Crystal, Case, Method, Remark, Result
H-adsorbed β-Si3N4(10-10) (9.1 atoms/nm² added to the pristine surface), 1.32 nm² cell, r²SCAN+rVV10, "a rebuilt layer, which a real surface needn't reach", valence band maximum of the slab's upper half relative to vacuum -5.45 eV; CBM of the slab's upper half vs. vacuum -0.76 eV
initially clean Cu2O(111) with 7.3 adsorbed HBr molecules per nm², 1.24 nm² cell, HSE06//r²SCAN+rVV10, "a rebuilt layer, which a real surface needn't reach", valence band maximum of the slab's upper half relative to vacuum -6.17 eV; CBM of the slab's upper half vs. vacuum -3.62 eV
"diamond(100)-(2×1), with one H on each dimer atom, after replacing 7.9 H per nm² by F", 1.01 nm² cell, HSE06//r²SCAN+rVV10, r2SCAN+rVV10 missed its lab check on level shifts, valence band maximum of the slab's upper half relative to vacuum -7.28 eV
"hexagonal La2O3(0001), clean at the outset, after O→F exchange of 5.8 O per nm² with 2 F per O removed", 1.20 nm² cell, HSE06//r²SCAN+rVV10, "a rebuilt layer, which a real surface needn't reach; the slab may be too thin", valence band maximum of the slab's upper half relative to vacuum -6.45 eV; CBM of the slab's upper half vs. vacuum -1.22 eV
"rearranged, initially bare monoclinic ZrO2(001) surface at an adsorbed HCl coverage of 2.8 nm⁻²", 1.07 nm² cell, HSE06//r²SCAN+rVV10, "a rebuilt layer, which a real surface needn't reach", valence band maximum of the slab's upper half relative to vacuum -8.57 eV; CBM of the slab's upper half vs. vacuum -3.10 eV
initially bare SrO-terminated tetragonal SrTiO3(001) surface with 2 Cl in place of each of 0.8 O per nm², 1.21 nm² cell, r²SCAN+rVV10, -, valence band maximum of the slab's upper half relative to vacuum -5.65 eV; CBM of the slab's upper half vs. vacuum -3.15 eV
"fluorinated monoclinic HfO2(-111) (restructured, F-bearing) after a surface uptake of 6.1 HF nm⁻²", 1.31 nm² cell, HSE06//r²SCAN+rVV10, "a rebuilt layer, which a real surface needn't reach", valence band maximum of the slab's upper half relative to vacuum -9.45 eV; CBM of the slab's upper half vs. vacuum -2.60 eV
"initially bare GaAs(110), after adsorbing 0.7 O per nm²", 1.35 nm² cell, HSE06//r²SCAN+rVV10, "a rebuilt layer, which a real surface needn't reach; r2SCAN+rVV10 missed its lab check on level shifts", valence band maximum of the slab's upper half relative to vacuum -5.33 eV; CBM of the slab's upper half vs. vacuum -4.07 eV
"4H-SiC(000-1) surface with every top C atom bearing one H, once 6.1 O/nm² have been adsorbed", 0.98 nm² cell, r²SCAN+rVV10, "a rebuilt layer, which a real surface needn't reach; on the hexagonally stacked one of this polytype's two terraces; this coverage is unstable against its neighbours, or a lower structure was missed; this method missed its lab check on level shifts", valence band maximum of the slab's upper half relative to vacuum -3.69 eV; CBM of the slab's upper half vs. vacuum -1.50 eV
initially clean Ge(100)-p(2×2) with buckled dimers after adsorption of 3.1 S atoms per nm², 1.28 nm² cell, HSE06//r²SCAN+rVV10, "a rebuilt layer, which a real surface needn't reach; r2SCAN+rVV10 missed its lab check on level shifts", valence band maximum of the slab's upper half relative to vacuum -5.98 eV; CBM of the slab's upper half vs. vacuum -5.27 eV
"anatase-phase TiO2(001) slab, bare at the start, after O → 2 Cl replacement at 5.5 O sites per nm²", 1.28 nm² cell, r²SCAN+rVV10, "a rebuilt layer, which a real surface needn't reach; the starting surface has a lower form", valence band maximum of the slab's upper half relative to vacuum -7.76 eV; CBM of the slab's upper half vs. vacuum -5.93 eV
surface obtained from bare amorphous InGaZnO4 by removing 7.7 O per nm² and filling the vacated sites with S, 1.16 nm² cell, HSE06//r²SCAN+rVV10, "a rebuilt layer, which a real surface needn't reach; one patch of a glass that a learned potential made; the slab may be too thin", valence band maximum of the slab's upper half relative to vacuum -7.50 eV; CBM of the slab's upper half vs. vacuum -4.56 eV
"GaN(10-10) terminated by one OH per top Ga and one H per top N, after OH→Cl substitution of 1.0 per nm²", 0.99 nm² cell, HSE06//r²SCAN+rVV10, -, valence band maximum of the slab's upper half relative to vacuum -7.36 eV; CBM of the slab's upper half vs. vacuum -3.53 eV
initially clean Si(100)-p(2×2) with buckled dimers after adsorption of 6.8 HCl molecules per nm², 1.18 nm² cell, r²SCAN+rVV10, "a rebuilt layer, which a real surface needn't reach; this method missed its lab check on level shifts", valence band maximum of the slab's upper half relative to vacuum -6.02 eV; CBM of the slab's upper half vs. vacuum -4.39 eV
"hydroxyl-terminated MgO(111) slab with 13.1 bridging OH per nm², modified by substituting Br for 3.3 OH per nm²", 0.92 nm² cell, r²SCAN+rVV10, -, valence band maximum of the slab's upper half relative to vacuum -6.37 eV
HF adsorbed at 3.1 nm⁻² on fluorinated bixbyite Y2O3(111) bearing 3.1 bridge-bonded F per nm², 1.94 nm² cell, HSE06//r²SCAN+rVV10, "a rebuilt layer, which a real surface needn't reach", valence band maximum of the slab's upper half relative to vacuum -5.91 eV; CBM of the slab's upper half vs. vacuum -1.00 eV
"α-quartz SiO2(0001) with 9.7 F per nm², after replacing 0.7 O per nm² by 2 F each", 1.44 nm² cell, r²SCAN+rVV10, -, valence band maximum of the slab's upper half relative to vacuum -9.58 eV; CBM of the slab's upper half vs. vacuum -2.06 eV
I/InP(110) with 10.9 I atoms nm⁻² adsorbed on the originally clean surface, 1.47 nm² cell, r²SCAN+rVV10, "a rebuilt layer, which a real surface needn't reach; this method missed its lab check on level shifts", valence band maximum of the slab's upper half relative to vacuum -5.81 eV; CBM of the slab's upper half vs. vacuum -5.07 eV
pristine p(2×2)-reconstructed Si0.5Ge0.5(100) slab with tilted dimers after Cl adsorption at 4.9 per nm², 1.23 nm² cell, r²SCAN+rVV10, one random arrangement of the alloy; this method missed its lab check on level shifts, valence band maximum of the slab's upper half relative to vacuum -6.06 eV; CBM of the slab's upper half vs. vacuum -5.44 eV
"WO3(001) (monoclinic, initially bare) after O → S substitution at 2.8 nm⁻²", 1.08 nm² cell, HSE06//r²SCAN+rVV10, -, valence band maximum of the slab's upper half relative to vacuum -7.96 eV; CBM of the slab's upper half vs. vacuum -6.03 eV